{"compound": "half-Heusler AlLiGe", "method": "r2SCAN", "calculated electronic band gap [eV]": 0.3}
{"compound": "Ta3NbHf2C6", "space_group": "P3m1", "method": "TPSS", "calculated electronic band gap [eV]": 0.0}
{"compound": "AlIn3AsSb3", "space_group": "Amm2", "method": "HSE06", "calculated electronic band gap [eV]": 0.4}
{"compound": "SrCsH2F", "space_group": "P4/mmm", "method": "r2SCAN+D3(BJ)-ATM", "calculated electronic band gap [eV]": 3.2}
{"compound": "Ca2SbF", "space_group": "Pmmn", "method": "DD-PBE0", "calculated electronic band gap [eV]": 1.7}
{"compound": "Au4AgIn", "space_group": "C2/m", "system": "-0.8% uniaxial strain along [001]", "method": "vdW-DF3-opt1", "calculated electronic band gap [eV]": 0.0}
{"compound": "Cd5PbSe6", "space_group": "R3", "method": "HSE06", "calculated electronic band gap [eV]": 1.3}
{"compound": "LiCuS", "space_group": "P63/mmc", "expt.": "LiCuS (phase not stated): optical gap = 2.5 eV (assuming forbidden direct transition, sputtered film, optical transmission and reflection)", "method": "TASK", "calculated electronic band gap [eV]": 2.0}